DFT results

Crystal	Space group	Case	Method	IP [eV]
itsiite (Ba2CaSi4B2O14)	-	(101) facet, outermost layer SiO, subsurface O, from the bulk band edges	hybrid DFT (HSE06)	7.02
alpha-Zn3(PO4)2	C2/c	(11-2) surface, ending in Zn over ZnO2, from the bulk band edges	hybrid DFT (HSE06)	8.61